Simulation summary

Compound	System	Functional	Remark	Result
Si₂Ge≡Si• centre near the HfO2/SiO2/Si0.75Ge0.25(001) interface, Si0.75Ge0.25 pseudomorphically strained to Si	0.4 Å into the Si0.75Ge0.25 from interface 1, the upper (001) face of Si0.75Ge0.25 against SiO2, total charge 0, reaction: Si• + H2O → Si-OH + H	RPBE	one path at one site in one model; the released atom ends up bonded, not free; an end point may not be fully relaxed; the start differs between HSE06 and r2SCAN; not checked against measurements	initial-state energy, E_IS, with the lone neutral dangling bond and H2O in the gas phase as the energy zero 0.22 eV
Ga dangling bond (back-bonds to two As and one O) near Al2O3 on In0.5Ga0.5As(001) with a cation-terminated surface	0.5 Å into the In0.5Ga0.5As from interface 1, the upper cation-terminated (001) face of In0.5Ga0.5As against Al2O3, total charge 0, reaction: Ga• + H2O → Ga-OH + H	r²SCAN+rVV10	one path at one site in one model; the released atom ends up bonded, not free; the reactants have a lower arrangement; not checked against measurements	initial-state energy, E_IS, with the lone neutral dangling bond and H2O in the gas phase as the energy zero -0.73 eV
a Si dangling bond (backed by two N and one O) near the interface of Si2N2O on Si(001)	3.5 Å into the amorphous Si2N2O from interface 1, total charge 0, reaction: Si• + H2O → Si-OH + H	HISS	one path at one site in one model; the released atom ends up bonded, not free; not checked against measurements	initial-state energy, E_IS, with the lone neutral dangling bond and H2O in the gas phase as the energy zero -0.01 eV; E_TS relative to neutral DB + H2O(g) 1.27 eV; FS energy referenced to the separated reactants, neutral dangling bond and gas-phase H2O -0.07 eV
a Ga dangling bond (backed by two As and one O) near the interface of Al2O3 on Ga-terminated GaAs(001)	0.8 Å into the GaAs from interface 1, the upper cation-terminated (001) face of GaAs against Al2O3, total charge 0, reaction: Ga• + H2O → Ga-OH + H	RPBE	one path at one site in one model; the released atom ends up bonded, not free; an end point may not be fully relaxed; the path dips below its start; not checked against measurements	initial-state energy, E_IS, with the lone neutral dangling bond and H2O in the gas phase as the energy zero 0.71 eV
a Si dangling bond (backed by two Si and one O) near the interface of HfO2 on Si(001)	0.4 Å into the Si from interface 1, the upper (001) face of Si against HfO2, total charge 0, reaction: Si• + H2O → Si-OH + H	HISS	one path at one site in one model; the released atom ends up bonded, not free; an end point may not be fully relaxed; the path dips below its start; not checked against measurements	initial-state energy, E_IS, with the lone neutral dangling bond and H2O in the gas phase as the energy zero -0.21 eV
a Si dangling bond (backed by three Si) near the interface of HfSiO4 on Si(001)	0.6 Å into the Si from interface 1, the upper (001) face of Si against HfSiO4, total charge 0, reaction: Si• + H2O → Si-OH + H	HSE	one path at one site in one model; the released atom ends up bonded, not free; an end point may not be fully relaxed; the path dips below its start; the reactants have a lower arrangement; not checked against measurements	initial-state energy, E_IS, with the lone neutral dangling bond and H2O in the gas phase as the energy zero 0.06 eV
Ge dangling-bond defect of the Ge_2O≡Ge type near the interface of GeO2 on Ge(001)	0.9 Å into the Ge from interface 1, total charge 0, reaction: Ge• + H2O → Ge-OH + H	LC-ωPBE	one path at one site in one model; the released atom ends up bonded, not free; an end point may not be fully relaxed; the path dips below its start; not checked against measurements	initial-state energy, E_IS, with the lone neutral dangling bond and H2O in the gas phase as the energy zero 0.21 eV
Si dangling bond backed by two Si and one Ge near the SiO2/Si0.5Ge0.5(001) interface, with the Si0.5Ge0.5 strained to Si	0.8 Å into the Si0.5Ge0.5 from interface 2, total charge 0, reaction: Si• + H2O → Si-OH + H	LC-ωPBE	one path at one site in one model; the bonds that change differ from those named; the released atom ends up bonded, not free; an end point may not be fully relaxed; not checked against measurements	initial-state energy, E_IS, with the lone neutral dangling bond and H2O in the gas phase as the energy zero 0.34 eV; E_TS relative to neutral DB + H2O(g) 1.45 eV; FS energy referenced to the separated reactants, neutral dangling bond and gas-phase H2O -0.07 eV
Si dangling bond (three C back bonds) near the interface of SiO2 with the polar faces of 4H-SiC	0.8 Å into the 4H-SiC from interface 1, the Si face, (0001), of 4H-SiC against SiO2, total charge 0, reaction: Si• + H2O → Si-OH + H	r²SCAN+rVV10	one path at one site in one model; the released atom ends up bonded, not free; not checked against measurements	initial-state energy, E_IS, with the lone neutral dangling bond and H2O in the gas phase as the energy zero -0.68 eV; E_TS relative to neutral DB + H2O(g) 0.49 eV; FS energy referenced to the separated reactants, neutral dangling bond and gas-phase H2O -2.15 eV
a Si dangling bond (backed by two O and one Si) near the interface of SiO2 on Si(110)	1.4 Å into the amorphous SiO2 from interface 1, total charge 0, reaction: Si• + H2O → Si-OH + H	r²SCAN+rVV10	one path at one site in one model; the released atom ends up bonded, not free; an end point may not be fully relaxed; the path dips below its start; not checked against measurements	initial-state energy, E_IS, with the lone neutral dangling bond and H2O in the gas phase as the energy zero -0.50 eV